Q: What does DFT-PBE give for BaSrTi2O6 in P4mm?
A: The lattice parameter a is 3.957 Å, the unit-cell parameter c is 8.176 Å, the density ρ is 5.403 g/cm3, the mean nearest-neighbour (NN) spacing is 2.076 Å, the minimum first-shell distance around O is 1.810 Å and the longest center-to-vertex distance in the O coordination polyhedron is 1.988 Å.

When Ga2O3 (β, C2/m) is measured, the smallest direct gap is 4.9 eV (ARPES).
Q: What does HSE06@PBE give for Rh2O3(II)-type gallium oxide?
A: The calculated min. direct gap is 4.283 eV.